Computed values

an isolated pair of neutral Fe and Rb atoms, lowest electronic state found, classical scattering by the repulsive part of the potential, by centre-of-mass energy | scalar-relativistic ωB97M-V (remark: not checked against measurements) | cross section for momentum transfer at an energy of 100 eV 3.81 Å² | cross section for momentum transfer at an energy of 300 eV 2.38 Å² | cross section for momentum transfer at an energy of 1000 eV 1.31 Å² | cross section for momentum transfer at an energy of 3000 eV 0.664 Å²
amorphous mixed oxide of indium, gallium and zinc in the atomic proportions 1:3:2, Zn atom (bonded to 5 O at 1.94 to 2.41 Å), quenched, defect-free, sample ID 2 | HSE06 on r2SCAN geometries (remark: such values missed their lab check; a learned potential made the glass) | ⁶⁷Zn C_Q 27.0 MHz
clean (0001) surface of ruthenium, reaction HfI4 → HfI3* + I* at a full inhibitor layer of aniline (bound by aniline → C6H6N* + ½ H2; 1.9 per nm²), less one molecule per cell,, supercell area 1.57 nm², p_gas = 10 Pa | transition-state theory on r2SCAN+rVV10 (remark: not checked against measurements; other bonds change too; the product can fall back, so it assumes a further step that takes 1 s; with estimated vibrations) | base-10 logarithm of the per-site net rate in s⁻¹ at 150 °C, assuming no competing reactions 0.7 | base-10 logarithm of the per-site net rate in s⁻¹ at 250 °C, assuming no competing reactions 0.7 | base-10 logarithm of the per-site net rate in s⁻¹ at 350 °C, assuming no competing reactions 0.7
beta-Ga2O3, hydrogen in an interstitial position, charge +1, atom: Ga with 4 O at 1.80 to 1.94 Å, 2.4 Å from the defect | r2SCAN ΔSCF (remark: such values missed their lab check, which had only other elements) | Ga 2p XPS chemical shift vs. the equivalent site in the defect-free crystal 0.72 eV | Ga 2p binding energy minus its site-averaged value in the defect-free lattice 0.77 eV | initial-state component of the gallium 2p XPS chemical shift, referenced to the same crystallographic site in the defect-free host 0.72 eV | final-state term of the Ga 2p CLS (referenced to the equivalent site in the defect-free bulk) 0.00 eV
OH-terminated amorphous Al2O3 (7.2 OH nm⁻²), reaction O-H* + Ru(dmbd)(CO)3 → O-Ru(CO)3(dmbd·H)* (Ru(dmbd)(CO)3 = tricarbonyl(2,3-dimethylbutadiene)ruthenium), surface cell area 1.11 nm² | r2SCAN+rVV10 (remark: this method missed its lab check on barriers; a lower path may exist; one patch of a glass that a learned potential made; the slab has a lower form) | activation barrier from the adsorbed state 1.23 eV | ETS relative to the separated reactants 0.25 eV
dissociation of adsorbed O2 into 2 adsorbed O atoms on W(110) | harmonic transition-state theory on rev-vdW-DF2 (remark: this method missed its lab check on barriers; it probably has a faster way to split; the saddle is mainly another motion than the bond's breaking) | log10 of the rate constant of the forward reaction in s⁻¹ at 200 °C 11.4 | log10 of the rate constant of the forward reaction in s⁻¹ at 300 °C 11.6 | log10 of the rate constant of the forward reaction in s⁻¹ at 400 °C 11.7 | base-10 logarithm of the per-site reverse rate constant in s⁻¹ at 300 °C and unit coverages -48.4 | log10 of the reactive sticking coefficient at 300 °C 0.0
the reaction Al(CH3CH(CH2)CH3)2(Me-amd)* → Al(CH3CH(CH2)CH3)(Me-amd)* + CH3CH(CH2)CH3* on Al-terminated RuAl(100), Me-amd: N,N'-dimethylacetamidinate | harmonic transition-state theory on RPBE//rev-vdW-DF2 | base-10 logarithm of the per-site reverse rate constant in s⁻¹ at 300 °C and unit coverages 5.1 | log10 of the reactive sticking coefficient at 300 °C -13.9
ZnO, phosphorus substituting for oxygen, neutral defect, S = 1/2, concentration 1 × 10²⁰ cm⁻³, directionally averaged | PBEsol (partly with r2SCAN force constants) + T-matrix and Boltzmann transport (remark: the same calculation in r2SCAN missed its lab check; leaves out scattering by the defect's spin or reorientation; the change in the bonds probably reaches beyond the atoms calculated; sensitive to a small gap between the defect's levels) | κ_lat at 300 K with the defects modeled as pure mass disorder 45.9 W/m·K | κL (300 K, defect IFC perturbation only) 28.7 W/m·K
OH-terminated amorphous InGaZnO4 (6.9 OH nm⁻²), HfCl4 adsorbed on a full inhibitor layer of butanethiol (bound by BuSH + OH* → C4H9S* + H2O; 5.2 per nm²), less one molecule per cell,, supercell area 1.16 nm², p_gas = 10 Pa | transition-state theory on rev-vdW-DF2//r2SCAN+rVV10 (remark: not checked against measurements; one patch of a glass that a learned potential made; the slab has a lower form; with estimated vibrations) | log10(θ) at adsorption-desorption equilibrium for the intact molecule, 250 °C, reactions ignored -8.6
SiClN(C(CH3)(NCH3))(CH3) adsorbed on Ni/Si-terminated NiSi(010) (axes b < a < c) | rev-vdW-DF2 (remark: this method missed its lab check; some starts fell apart, so it may be short-lived) | E_f vs. CH4(g), NH3(g), SiH4(g), HCl(g) and H2(g) 0.92 eV
PbSnO3 perovskite, R3c, stress-free, axes apc ≤ bpc ≤ cpc | LDA (remark: not checked against measurements; the cell is polar, so this may be a frozen ferroelectric's response) | ionic polarisation using formal charges 31.0 μC/cm2
Mg-Hf co-doped wurtzite Al0.67Sc0.33N with 2.08% Mg and 2.08% Hf on the cation sites, zero stress, one Al30Sc16HfMgN48 special quasirandom structure (SQS), single-domain | r2SCAN (remark: the same calculation in r2SCAN+rVV10 missed its lab check) | piezoelectric coefficient d33 22.8 pm/V | piezoelectric coefficient d31 -8.1 pm/V | piezoelectric coefficient d15 -2.2 pm/V | d33,f of a substrate-clamped film along the c axis 12.29 pm/V